First-principles data

formula & system & theory & remark & (0/-1) charge transition level above the VBM of amorphous HfSiO$_4$ [eV] & conduction band minimum of amorphous HfSiO$_4$ minus the (0/-1) charge transition level [eV] \\
\hline
a Si dangling bond (backed by three Si) near the interface of HfSiO4 on Si(001) & 0.6 Å into the Si from interface 2, the lower (001) face of Si against HfSiO4 & HSE06 & one site in one model; this method failed its lab check & 4.18 & 1.72 \\